Simulation summary

HSE06-D3(BJ)//r2SCAN+rVV10 predicts that the reaction Ru(tmm)(CO)3 → Ru(tmm)(CO)2* + CO (Ru(tmm)(CO)3 = tricarbonyl(trimethylenemethane)ruthenium) on 4H-SiC(0001), with one OH on each top Si atom (0.98 nm² cell) (remark: not checked against measurements; on the hexagonally stacked one of this polytype's two terraces) has an overall reaction energy, separated reactants to separated products of 1.09 eV.
rev-vdW-DF2 gives hydrogen abstraction from NH3* by acac*, yielding NH2* and Hacac*, on Ir(111) (Hacac: acetylacetone (enol), acac: acetylacetonate) (remark: not checked against measurements) a reaction energy with each species adsorbed separately of 0.41 eV.
r2SCAN+rVV10//rev-vdW-DF2 predicts that BHN(CH3)2(a) → BN(CH3)2(a) + H(a) on the W(110) facet (remark: not checked against measurements) has a reaction energy with each species adsorbed separately of -0.19 eV.
rev-vdW-DF2//r2SCAN+rVV10 gives the reaction O-[C4H12NSi]* + Zr(NMe2)4 → O-Zr(NMe2)3* + [C4H12NSi]NMe2 (Zr(NMe2)4 = tetrakis(dimethylamido)zirconium) at a full inhibitor layer of bis(dimethylamino)dimethylsilane (bound by SiMe2(NMe2)2 + H* → SiC4H12N* + C2H7N; 2.1 per nm²) on OH-terminated amorphous SiO2 (4.1 OH nm⁻²) (simulation cell cross-section 1.45 nm²) (remark: not checked against measurements; one patch of a glass that a learned potential made; the slab has a lower form) a reaction energy with the products still adsorbed, referenced to the separated reactants of 0.49 eV and an overall reaction energy, separated reactants to separated products of -0.23 eV.
optB88-vdW//r2SCAN+rVV10 gives the reaction O-H* + Hf(NMe2)4 → O-Hf(NMe2)3* + HNMe2 (Hf(NMe2)4 = tetrakis(dimethylamido)hafnium) at a full inhibitor layer of bis(dimethylamino)dimethylsilane (bound by SiMe2(NMe2)2 + H* → SiC4H12N* + C2H7N; 1.7 per nm²) on amorphous HfO2 with 6.7 OH per nm² (1.19 nm² cell) (remark: not checked against measurements; includes a rearrangement of the surface; one patch of a glass that a learned potential made) a reaction energy with the products still adsorbed, referenced to the separated reactants of -1.29 eV and an overall reaction energy, separated reactants to separated products of -0.61 eV.
RPBE//rev-vdW-DF2 gives the reaction Mo(cyclo[CCHCHCHCH])(Cp)* → Mo(Cp)* + cyclo[CCHCHCHCH]* on Mo(321) (remark: this method puts whole depositions too far uphill) a reaction energy with each species adsorbed separately of 0.07 eV.
RPBE//rev-vdW-DF2 predicts that MoO2(NH3)Br2* → MoO2(NH3)Br* + Br* on the Mo/N-terminated β-Mo2N(001) surface (remark: this method puts whole depositions too far uphill) has a reaction energy with each species adsorbed separately of 0.12 eV.
optB88-vdW//rev-vdW-DF2 predicts that C–H bond cleavage in adsorbed cyclopentadienyl to give cyclo[CCHCHCHCH]* + H* on Co/Si-terminated CoSi(100) (remark: not checked against measurements) has a reaction energy with each species adsorbed separately of 0.40 eV.
optB88-vdW//rev-vdW-DF2 predicts that the reaction Ru(acac)3* → Ru(CH3C(O)CC(CH3)O)(acac)2* + H* on Al-terminated RuAl(100) (acac: acetylacetonate) (remark: this method puts whole depositions too far uphill; close to its periodic image, so may depend on the cell's size) has a reaction energy with each species adsorbed separately of -2.63 eV.
RPBE//rev-vdW-DF2 predicts that the dissociation of adsorbed SiCl2F into adsorbed SiCl2 and adsorbed F on the Ru/Si-terminated (110) surface of CsCl-type RuSi (remark: not checked against measurements) has a reaction energy with each species adsorbed separately of 0.58 eV.
rev-vdW-DF2 gives CCCHO(a) → CCCO(a) + H(a) on the Cu(111) facet (remark: not checked against measurements) a reaction energy with each species adsorbed separately of 0.25 eV.
rev-vdW-DF2//r2SCAN+rVV10 gives the reaction Ru(cymene)(chd) → C16H21Ru* + H* (by C-H scission; Ru(cymene)(chd) = (1,3-cyclohexadiene)(p-cymene)ruthenium) at a full inhibitor layer of acetylacetone (enol) (bound by Hacac → C5H7O2* + ½ H2; 2.5 per nm²), less one molecule per cell, on bare ruthenium(0001) (simulation cell cross-section 1.57 nm²) (remark: not checked against measurements; a spectator ligand has slipped on or left its metal; other bonds change too) a reaction energy with the products still adsorbed, referenced to the separated reactants of -0.49 eV.
r2SCAN+rVV10 predicts that the etch step (*Ge)2(*GeF)GeF + F2(g) → (*Ge)2GeF2 + *GeF2 (F2 breaking the Ge-Ge dimer bond) on Ge(100)-(2×1), with one F on each dimer atom (1.28 nm² cell) (remark: not checked against measurements) has a product energy relative to the separated reactants of -6.86 eV.
rev-vdW-DF2//r2SCAN+rVV10 gives the reaction Cl* + H* → HCl(g) (recombinative desorption) at the two atoms of one dimer (Si-Cl and Si-H) on otherwise uncovered silicon (001) surface with 2×1 periodicity (periodic surface cell, 2.36 nm²) (remark: not checked against measurements) an E_rxn to fully separated products of 2.66 eV.
r2SCAN on r2SCAN+rVV10 geometries gives the reaction Si-O + H2S → Si-SH + H-O of one molecule with one Si-O bond in amorphous carbon-doped silicon oxide (SiCOH) with a methyl/Si molar ratio of two thirds (represented by Si27C18O45H54) (single 1.63 Å bond picked for low TS energy, attacked Si 4-fold coordinated by O, leaving O 2-fold coordinated by Si, bond angle at that O 126°) (remark: the same calculation in r2SCAN+rVV10 missed its lab check on reaction energies; the glass is a bond-switching model) a ΔEr with respect to the isolated gas molecule and the empty glass host (exothermic if < 0) of 0.44 eV.
r2SCAN+rVV10//rev-vdW-DF2 predicts that splitting of chemisorbed SiBrCl3 into adsorbed SiCl3 and a bromine adatom on Si-terminated WSi2(112) with the tetragonal structure (remark: not checked against measurements) has a reaction energy with each species adsorbed separately of -1.72 eV.
r2SCAN+rVV10//rev-vdW-DF2 gives CH2C(O)CHCO(a) → CHC(O)CHCO(a) + H(a) on the Co(0001) facet (remark: not checked against measurements) a reaction energy with each species adsorbed separately of 0.56 eV.
RPBE//r2SCAN+rVV10 predicts that the reaction MoO2Cl2 → MoOCl2* + O* on bare CoSi2(111), ending in a Si-Co-Si trilayer (1.10 nm² cell) (remark: not checked against measurements; other bonds change too) has a reaction energy with the products still adsorbed, referenced to the separated reactants of -0.66 eV.
rev-vdW-DF2//r2SCAN+rVV10 predicts that the reaction BH3(g) + H* → BH2* + H2(g) (exchange with a surface group; the two bonds swap partners) at a surface Ge atom next to Ge on hydrogen-terminated Si(001)-2×1 surface (periodic surface cell, 2.36 nm²) (remark: not checked against measurements) has a reaction energy ΔE, separated reactants → separated products of -0.39 eV.
rev-vdW-DF2 predicts that cyclo[C(CH)CCCHCH](ads) → CHC(C)CHCHC(ads) on the Si-terminated (111) surface of NiSi2 (remark: not checked against measurements; the surface itself rearranges) has a reaction energy with each species adsorbed separately of 0.74 eV.
optB88-vdW//rev-vdW-DF2 gives CH4(ads) → CH3(ads) + H(ads) on Si-terminated NbSi2(10-12) (remark: not checked against measurements) a reaction energy with each species adsorbed separately of -0.32 eV.
optB88-vdW//rev-vdW-DF2 predicts that splitting of chemisorbed CH2NH into adsorbed CH2N and a hydrogen adatom on Si-terminated MoSi2(112) with the tetragonal structure (remark: not checked against measurements) has a reaction energy with each species adsorbed separately of -0.22 eV.
rev-vdW-DF2//r2SCAN+rVV10 gives the reaction NH2* + EtOH → OEt* + NH3 (EtOH = ethanol) on (3 NH2 + 1 NH3) per 4 top Al atoms on AlN(0001) (simulation cell cross-section 1.00 nm²) (remark: not checked against measurements; the gaseous product is hardly bound there; the polar slab has an unscreened field) a reaction energy with the products still adsorbed, referenced to the separated reactants of 2.42 eV.
rev-vdW-DF2 gives the elementary step RhCl(CO)2* + B* → Rh(CO)2* + BCl* on Rh(111) (remark: this method puts whole depositions too far uphill) a reaction energy with each species adsorbed separately of -0.48 eV.
rev-vdW-DF2//r2SCAN+rVV10 predicts that the reaction [C2H3O2]* + MoF6 → F* + [C2H3O2]MoF5 at a full inhibitor layer of acetic acid (bound by AcOH + NH2* → C2H3O2* + NH3; 4.3 per nm²), less one molecule per cell, on a-Si3N4 slab terminated by NH2 (4.3 nm⁻²) and NH (4.3 nm⁻²) (simulation cell cross-section 1.16 nm²) (remark: not checked against measurements; its edge-sharing tetrahedra may be unusually reactive; one patch of a glass that a learned potential made; the slab has a lower form) has an overall reaction energy, separated reactants to separated products of -0.09 eV.
rev-vdW-DF2//r2SCAN+rVV10 predicts that the reaction Cl* + H* → HCl(g) (recombinative desorption) at neighbouring atoms of two dimers in one row (Ge-Cl and Ge-H) on otherwise clean Ge(001)-2×1, with one Sb atom as the first atom's partner in its dimer (2.56 nm² cell) (remark: not checked against measurements) has an E_rxn to fully separated products of 1.68 eV.
r2SCAN+rVV10//rev-vdW-DF2 predicts that Ni(CH3NC(CH3)NCH2)(Me-amd)* → Ni(Me-amd)* + CH3NC(CH3)NCH2* on the Ni/Si-terminated NiSi(111) surface (Me-amd: N,N'-dimethylacetamidinate) (remark: this method puts whole depositions too far uphill) has a reaction energy with each species adsorbed separately of -0.32 eV.
rev-vdW-DF2//r2SCAN+rVV10 predicts that the reaction CH3O3S* + H2 → MeSO3H + H* at a full inhibitor layer of methanesulfonic acid (bound by MeSO3H + OH* → CH3SO3* + H2O; 3.6 per nm²) on OH-terminated amorphous Al2O3 (7.2 OH nm⁻²) (simulation cell cross-section 1.11 nm²) (remark: r2SCAN+rVV10 missed its lab check on layers' densities and losses; one patch of a glass that a learned potential made; the reference surface relaxed to a lower form; the slab has a lower form) has a reaction energy with the products still adsorbed, referenced to the separated reactants of 1.45 eV, an overall reaction energy, separated reactants to separated products of 2.52 eV and a desorption energy of the gaseous by-product of 1.07 eV.
rev-vdW-DF2//r2SCAN+rVV10 gives the reaction O-H* + Ru(dmpd)2 → O-Ru(dmpd)* + Hdmpd (Ru(dmpd)2 = bis(2,4-dimethylpentadienyl)ruthenium) on OH-terminated amorphous TiO2 (4.1 OH nm⁻²) (simulation cell cross-section 1.46 nm²) (remark: not checked against measurements; one patch of a glass that a learned potential made) a reaction energy with the products still adsorbed, referenced to the separated reactants of -1.24 eV, an overall reaction energy, separated reactants to separated products of 0.57 eV and a desorption energy of the gaseous by-product of 1.80 eV.
HSE06-D3(BJ)//r2SCAN+rVV10 predicts that the reaction H* + H* → H2(g) (recombinative desorption) at neighbouring atoms of two dimers in one row (Ge-H and Ge-H) on H-covered Ge(001)-2×1, with one B atom as the first atom's partner in its dimer (no H on B, 2.56 nm² cell) (remark: not checked against measurements) has an E_rxn to fully separated products of 1.59 eV, a ΔE_rxn (adsorbed products, before desorption) of 1.49 eV and a desorption energy of the gaseous product of 0.09 eV.
optB88-vdW//rev-vdW-DF2 gives SiIOC(CH3)(CHC(CH3)(O))(a) fragmentation to acac(a) + SiI(a) on (011)-oriented, Si-terminated RhSi (MnP type, axes chosen so that b < a < c) (acac: acetylacetonate) (remark: not checked against measurements) a reaction energy with each species adsorbed separately of 1.07 eV.
rev-vdW-DF2 predicts that the reaction Ti(N(CH3)2)2(NH3)Cl* → Ti(N(CH3)2)2(NH2)Cl* + H* on N/Ti-terminated TiN(100) (remark: this method puts whole depositions too far uphill) has a reaction energy with each species adsorbed separately of -0.65 eV.